[B3LYP] Cu2SOH2 (No. 31): calculated E_gap = 2.9 eV
[rVV10] Hf2TiS6 (No. 12): calculated E_gap = 0.4 eV
[HSE12s] HgSbP (No. 8), +1.6% uniaxial strain along [010], other dimensions held: calculated E_gap = 0.0 eV
[r2SCAN] HfPbO4 (No. 47), on the lattice of HfSnO4: calculated E_gap = 1.5 eV
[r2SCAN+rVV10+SOC] Mg2Zn3S4Te (R3m), +1.5% biaxial strain in the (0001) plane: calculated E_gap = 0.5 eV
[vdW-DF3-opt1] Ga2TaBiO8 (Cmmm): calculated E_gap = 0.2 eV
[RS-DDH+SOC] Sc2OSeF2 (No. 166), on the lattice of Lu2OSeF2: calculated E_gap = 2.4 eV
[HISS] Ba2N2Cl (No. 15) (remark: doubtful: a missing or small moment may come from starting with too little spin, or none): calculated E_gap = 0.0 eV
[LDA] Sn7GeAs8Se8 (No. 3): calculated E_gap = 1.1 eV
[HSE06+D3(BJ)] Mg6TeS5 (No. 8): calculated E_gap = 3.4 eV
[ωB97X] GeSi2 (No. 164): calculated E_gap = 5.3 eV
[HSE03] SnSi2C (No. 160): calculated E_gap = 0.2 eV
[HISS] TiMo2Se6 (P3m1), -1.5% biaxial strain in the (0001) plane (remark: doubtful): calculated E_gap = 0.2 eV
[HSE06] Sc3YO6 (P3m1): calculated E_gap = 5.1 eV
[PBEsol+DMFT] TaNi3 (Pm-3m): calculated E_gap = 0.0 eV
[PBEsol+U] HgBe3STe3 (No. 38): calculated E_gap = 0.7 eV